DFT results

Q: What does GGA-PBEsol give for Ba9 Ca2 Sr1 (space group P4/mmm, tetragonal)?
A: The N(E) within ~0.4 eV of EF is 1.390 states/eV per atom.